{"compound": "intermediate of the gas-phase ligand exchange TiCpCl3 + Al(CH3)3 → Ti(CH3)Cl3 + Al(CH3)2Cp", "system": "singlet state, old and new bonds both present", "method": "ωB97X-D3(BJ)", "Ti-C distance (bond that the reaction breaks) [Å]": 2.65, "Ti-C Mayer bond order (bond that the reaction breaks)": 0.55, "Al-C distance (bond that the reaction breaks) [Å]": 2.02, "Al-C Mayer bond order (bond that the reaction breaks)": 0.67, "Ti-C distance (bond that the reaction forms) [Å]": 2.34, "Ti-C Mayer bond order (bond that the reaction forms)": 0.59}